DFT results

r2SCAN gives Bi₄Ti₃O₁₂ (BIT) (space group Cc) a K/G of 1.71, a longitudinal wave velocity of 4.30 km/s, a shear sound velocity of 2.47 km/s, an average acoustic velocity of 2.74 km/s, a Debye temperature θ_D of 349 K and a minimum lattice thermal conductivity of 0.94 W/m·K.